Calculated properties

Crystal, Symmetry, Case, Theory, Remark, Result
amorphous In-Ga oxide (In:Ga = 1:5), -, "Ga atom (neighbours O at 1.87, 1.88 and 1.88 Å; nearest metal Ga at 3.12 Å; 1.55 Å from the defect) with the most spin in its sphere at an O vacancy (charge +1; the missing O was bonded to 3 Ga; nearest metals Ga at 1.5 Å, Ga at 2.4 Å, Ga at 2.7 Å, Ga at 2.8 Å and Ga at 3.1 Å)", LAK on r2SCAN geometries, a learned potential made the glass; it may ionize in a larger cell; this form is never the stable one in HSE06, s-orbital spin population in the atom's PAW sphere 0.181 electrons; α minus β p-electron population in the atom's PAW sphere 0.102 electrons; d component of the site-projected spin magnetisation (PAW sphere) -0.002 electrons
β-Si₃N₄(0001) surface terminated with 6.0 F and 6.0 NH per nm², -, "ligand transfer F* + HCl → Cl* + HF, which hands Cl to a top Si atom (originally bonded to 3 N and 1 F), 1.50 nm² surface cell", r2SCAN+rVV10, -, net Bader charge on the reacting Si atom at the saddle point 3.13 e; net Bader charge on the reacting F atom at the saddle point -0.79 e; net Bader charge on the reacting H atom at the saddle point 0.65 e; net Bader charge on the reacting Cl atom at the saddle point -0.66 e
amorphous HfO2, -, "reaction Hf-O + NH3 → Hf-NH2 + H-O of one molecule with one Hf-O bond, at one 2.04 Å bond picked as typical, with the attacked Hf bonded to 6 O, and the leaving O to 3 Hf at angles of 103° and 140° to the bond", transition-state theory on r2SCAN+rVV10, "not checked against measurements; a learned potential made the glass; other bonds change too; the search is unsure in glasses with a metal; includes the molecule's move from another atom, where it may react more easily; the attacked bond doesn't fully break; no tunnelling or back reaction", base-10 logarithm of the unimolecular rate constant in s⁻¹ for reaction of the pre-reactive complex at 400 °C -4.7; base-10 logarithm of the unimolecular rate constant in s⁻¹ for reaction of the pre-reactive complex at 900 °C 2.9
HfF₄(100) + 1 HfF₄ unit, -, "reaction HfBr2* + 2 F* → HfF2Br2(g) at the added Hf atom (originally bonded to 6 F), 1.52 nm² surface cell", r2SCAN+rVV10, not checked against measurements, E_des of the etch product 1.94 eV
InGaZnO₄ quenched into the amorphous state at 270 K ps⁻¹, -, "Ga atom (neighbours O at 1.82, 1.82, 1.84 and 1.91 Å; nearest metal Zn at 2.99 Å; 4.48 Å from the defect) at an O vacancy (charge +1; the missing O was bonded to 1 In and 3 Zn; nearest metals In at 1.8 Å, Zn at 2.2 Å, Zn at 2.4 Å, Zn at 2.5 Å and Ga at 3.5 Å)", HSE06 on r2SCAN geometries, a learned potential made the glass; it may ionize in a larger cell; this form is never the stable one in HSE06, s-orbital spin population in the atom's PAW sphere 0.006 electrons; α minus β p-electron population in the atom's PAW sphere 0.006 electrons; d component of the site-projected spin magnetisation (PAW sphere) 0.001 electrons
one W atom on free-standing pristine hexagonal bilayer SiO2, -, -, r2SCAN+rVV10, this method missed its lab check; a lower site may be missing, "binding energy at the global-minimum site with respect to the free atom, positive if bound 0.77 eV; energy at the most stable site relative to bulk W 7.58 eV"
HfO₂ in the polar orthorhombic Pca2_1 structure with Ta replacing 12.5% of the cations and 3.12% of the cation sites left empty for charge compensation, -, "relaxed lattice parameters and positions (zero stress), one Hf₂₇Ta₄O₆₄ SQS, no configurational averaging", LDA, not checked against measurements, calculated electronic band gap (counting any defect levels) 3.51 eV
Ta, Im3̄m, fully relaxed (110)[001] shear deformation, r2SCAN, past the first instability in r2SCAN, strain perpendicular to the slip plane at a shear strain of 38.5% 11.8 %
Hf₀.₅Zr₀.₅O₂ in the tetragonal P42/nmc phase with 12.5% scandium and 12.5% niobium substitution on the cation sublattice, -, "relaxed lattice parameters and positions (zero stress), one Hf₁₂Zr₁₂Sc₄Nb₄O₆₄ SQS, no configurational averaging", HSE06, "not checked against measurements; the tetragonal cell is distorted, and is tetragonal only on average", calculated electronic band gap (counting any defect levels) 4.99 eV
"V_O defect in amorphous Ga-Zn oxide, Ga/Zn = 2/1", -, "sample #7, 168 atoms", HSE06 (relaxed in HSE06) + transition-state theory with r2SCAN prefactors, a learned potential made the glass; not checked against measurements; corrected for the glass's own relaxation, "log D (base 10, D in cm²/s) for the +2 charge state at 100 °C -25.0; log D (base 10, D in cm²/s) for the +2 charge state at 200 °C -20.0; log D (base 10, D in cm²/s) for the +2 charge state at 300 °C -16.7; log D (base 10, D in cm²/s) for the +2 charge state at 400 °C -14.5"
wurtzite GaN with Zn on 8.33% of the cation sites and Zr on 8.33% of the cation sites, -, "(0001) film at -2% biaxial strain, one quasi-random Ga40Zn4Zr4N48 cell", r2SCAN, not checked against measurements, thickness coupling coefficient kt² 1.5 %
reaction Mo(acac)3(g) + 9/2 O2(g) → Mo(s) + 15 CO(g) + 21/2 H2(g), -, acac: acetylacetonate, rev-vdW-DF2, "this method missed its lab check, putting depositions too far uphill", ZPE-uncorrected reaction energy (electronic energies only) 3.90 eV; Gibbs free energy change at 200 °C for gaseous reactants and products each at 1 bar -12.69 eV; Gibbs free energy change at 300 °C for gaseous reactants and products each at 1 bar -15.55 eV; Gibbs free energy change at 400 °C for gaseous reactants and products each at 1 bar -18.42 eV